Simulation summary

- AgRu (R-3m, rhombohedral): DFT (r2SCAN) V/N 15.2 A^3/atom
- PtNiCuAl3 (P3m1), Cd substituting for Cu, 1 in 6: DFT-PBEsol N(E) within ~0.4 eV of E_F 0.274 states/eV per atom
- Ta3NbMo4 (P4/mmm, tetragonal), hafnium replacing niobium (HfNb), 1/4 substitution: r²SCAN+SOC (remark: doubtful: it includes the strain energy of another functional's geometry) substitution energy E_sub 0.38 eV
- WMo2Ge6(1 0 0) surface (Fmmm, orthorhombic), 9.3 Å slab: DFT-PBEsol γ_surf 1.95 J m⁻²
- Li2MgTiO4 (I-4m2, tetragonal): DFT-PBEsol (remark: doubtful) hole conductivity effective mass (directional harmonic mean) 1.439 m_0
- ZrTiS2Se2 (Cm, monoclinic): rVV10 (remark: doubtful: the cell and its end members may not have kept one structure) excess enthalpy over a mechanical mixture of P63mc ZrSSe and P63mc TiSSe 19.76 meV atom⁻¹
- PtNiSb4 (P2/m), (110) surface, 6.3 Å film: r²SCAN+rVV10 γ_surf 0.86 J m⁻²
- Ta2Si (I4/mcm, tetragonal), vanadium replacing silicon, 1/8 substitution: MACE-MPA-0 (machine-learned potential) substitution energy E_sub 1.97 eV